First-principles data

HoAl3B4O12 in R32 / DFT (r2SCAN) / total (electronic + ionic) dielectric constant 10